crystal; space group; functional; result
SrVOSe2; C2/m; r2SCAN; "N_4d(EF) of Sr in states/(eV·Sr atom) 0.020; N_3d(EF) of V in states/(eV·V atom) 0.79; N_2p(EF) of O in states/(eV·O atom) 0.025; N_4p(EF) of Se in states/(eV·Se atom) 0.26"
Ni2Au2In; P4/mbm; r2SCAN; "N_3d(EF) of Ni in states/(eV·Ni atom) 0.73; N_5d(EF) of Au in states/(eV·Au atom) 0.088; N_5s(EF) of In in states/(eV·In atom) 0.12; N_5p(EF) of In in states/(eV·In atom) 0.17"